{"formula": "YSb3S6", "sg": "#11", "xc": "r²SCAN+rVV10", "V/N [Å^3/atom]": 24.4}
{"formula": "KV3O7", "sg": "#12", "xc": "r²SCAN+U", "remark": "the magnetic order is undecided", "site magnetic moment (max.) [μ_B]": 0.71, "μ_0M_s [T]": 0.16, "energetic preference for ferromagnetism over the lowest-lying alternative ordering [meV per magnetic atom]": 0.0}
{"formula": "gadolinium scandate", "sg": "#62", "xc": "DFT (r2SCAN)", "mass per unit volume [g/cm³]": 6.64, "E_compound − E_competing phases [meV/atom]": -6, "E_coh [eV atom⁻¹]": 7.11, "observed": "density 6.638 g/cm³ (perovskite, from unit-cell volume)"}
{"formula": "Pr3CoO6", "sg": "#36", "xc": "r²SCAN+U", "remark": "4f levels left out", "theoretical electronic band gap [eV]": 1.95}